Simulation summary

With r²SCAN-D4/SMD//B3LYP-D4, we obtain for the Si-Si bond-breaking attack of HF<sub>2</sub>⁻(aq) on the SiF<sub>3</sub>-SiH<sub>2</sub>F cluster model of silicon (3 further explicit waters, etchant at 1 mol/L, associative path) (remark: this method missed its lab check) a relative Gibbs energy of intermediate 3 (adduct, 25 °C, separated reactants = 0) of -30.3 kJ mol⁻¹, a Gibbs energy of the fourth transition state relative to the separated reactants (Si-Si breaks and H transfer, 25 °C) of 20.3 kJ/mol and a free energy of the product complex with respect to the isolated reactants at 25 °C of -176.8 kJ mol⁻¹. With ωB97M-V/SMD//B3LYP-D4, we obtain for H<sub>3</sub>PO<sub>4</sub>-mediated Si–N bond scission by water at the SiF<sub>2</sub>-NH unit of the SiF<sub>2</sub>NH(SiH<sub>2</sub>NH) ring (silicon nitride cluster model, aqueous phase) (3 further explicit waters, etchant at 1 mol/L, associative path) (remark: this method missed its lab check) a relative Gibbs energy of intermediate 3 (adduct, 25 °C, separated reactants = 0) of -40.8 kJ mol⁻¹, a ΔG for forming the fourth intermediate, an adduct, from the isolated reactants at 25 °C of -31.0 kJ mol⁻¹, a Gibbs free energy of the fifth intermediate (adduct) relative to the separated reactants at 25 °C of -27.2 kJ mol⁻¹, a relative Gibbs energy of transition state 5 (Si–O scission, 25 °C, separated reactants = 0) of -21.2 kJ mol⁻¹, a ΔG(INT6) vs. separated reactants (adduct, 25 °C) of -59.3 kJ mol⁻¹ and a ΔG(TS6, Si–N cleavage) vs. separated reactants at 25 °C of -59.1 kJ mol⁻¹. Calculations on H<sub>3</sub>PO<sub>4</sub>-induced splitting of Al(OH)<sub>2</sub>(H<sub>2</sub>O)-AsH<sub>2</sub> (AlAs model cluster) at its Al–As bond under aqueous conditions (3 further explicit waters, etchant at 1 mol/L, a path on which the metal first binds the new group) with PBE0-D3(BJ)/SMD//B3LYP-D4 (remark: this method missed its lab check; includes the metal's uptake of water; the metal may hold too few waters) yield a Gibbs free energy of the third intermediate (bond intact, new non-water ligand on the metal) relative to the separated reactants at 25 °C of -67.2 kJ mol⁻¹ and a free energy of the product complex with respect to the isolated reactants at 25 °C of -98.6 kJ mol⁻¹.